Calculated properties

At the DFT-PBEsol level, tetragonal AgIn2BiS2 (I-4m2) shows a lowest zone-centre optic mode frequency (negative when imaginary) of 12.93 cm-1.
At the DFT-PBEsol level, cubic RuAuZn2 (Fm-3m) shows a lowest zone-centre optic mode frequency (negative when imaginary) of 143.9 cm-1, a λ of 0.094 and an electronic mean free path at T = 300 K of 26.20 nm.
According to r2SCAN+D3(BJ), monoclinic TaNb2S6H3 (Cm) has a lowest zone-centre optic mode frequency (negative when imaginary) of 147.0 cm-1.
According to rVV10, trigonal BiTeF (P3m1) (uniaxial ε_[11-20] = +1.6%, ε⊥ = 0) has a lowest zone-centre optic mode frequency (negative when imaginary) of 67.69 cm-1.
According to MACE-MPA-0+D3(BJ) (machine-learned potential), SrCa2S3 (P-3m1) has a lowest zone-centre optic mode frequency (negative when imaginary) of 103.6 cm-1.
At the DFT-HSE06 level, monoclinic ZnTeO4 (P2/c) (+3.6% equibiaxial strain in (010), other strain components zero) shows a lowest zone-centre optic mode frequency (negative when imaginary) of 78.60 cm-1.
At the PET-OMat-S (machine-learned potential) level, hexagonal Ru2Pt (P-6m2) shows a lowest zone-centre optic mode frequency (negative when imaginary) of 63.36 cm-1.
According to DFT-PBEsol, monoclinic Au2AsPO8 (C2) has a lowest zone-centre optic mode frequency (negative when imaginary) of 87.51 cm-1, an ε∞ (isotropic average) of 4.152 and a long-wavelength refractive index n∞ averaged over polarisation directions of 2.038.
According to DFT-PBEsol, orthorhombic Cr4Pd (Fmmm) (constrained to the V4Pd lattice) has a lowest zone-centre optic mode frequency (negative when imaginary) of -80.32 cm-1.
According to PET-MAD-S 1.6 (machine-learned potential), Hf2PtPd (P4/mmm) (remark: doubtful: it relaxed to a cell whose proportions differ from the given one's by over 8%) has a lowest zone-centre optic mode frequency (negative when imaginary) of -51.02 cm-1.
According to DFT-HSE06, cubic MnFe2Al (Fm-3m) (constrained to the MnFe2Ga lattice) (remark: doubtful) has a lowest zone-centre optic mode frequency (negative when imaginary) of -345.0 cm-1.
At the MACE-MPA-0 (machine-learned potential) level, Sr2CrNbO6 (C2/m) (remark: not the ground state) shows a lowest zone-centre optic mode frequency (negative when imaginary) of 42.95 cm-1.
According to DFT-PBEsol, rhombohedral PbSn (R-3m) (uniaxial ε_[1-100] = -3%, ε⊥ = 0) has a lowest zone-centre optic mode frequency (negative when imaginary) of 17.78 cm-1.
According to DFT-PBEsol, rhombohedral BaAuCuZn (R3m) has a lowest zone-centre optic mode frequency (negative when imaginary) of 54.71 cm-1, a ρph(300 K) in the ab plane of 16.69 μΩ·cm, a phonon-limited electrical resistivity ρc at 300 K of 46.85 μΩ·cm, a λ of 0.467 and an electronic mean free path at T = 300 K of 6.670 nm.
According to DFT-PBEsol, Ca5Te3SSe (Cm) (on the lattice of Sr5Te3SSe) has a lowest zone-centre optic mode frequency (negative when imaginary) of 42.61 cm-1.
According to DFT-r2SCAN, tetragonal ScRhGa5 (P4/mmm) (remark: doubtful) has a lowest zone-centre optic mode frequency (negative when imaginary) of 90.80 cm-1.